First-principles data

1. tetragonal ordered Zn0.5Hg0.5Se [P-4m2]: PET-MAD-S 1.6+D3(BJ) (machine-learned potential) enthalpy of mixing ΔH_mix from the F-43m end members ZnSe and HgSe 16.13 meV atom⁻¹
2. cubic ordered Zn0.25Hg0.75Se [P-43m]: r²SCAN enthalpy of mixing ΔH_mix from the F-43m end members ZnSe and HgSe 11.62 meV atom⁻¹
3. cubic ordered Zn0.75Hg0.25Se [P-43m]: Stillinger-Weber (force field) enthalpy of mixing ΔH_mix from the F-43m end members ZnSe and HgSe 9.865 meV atom⁻¹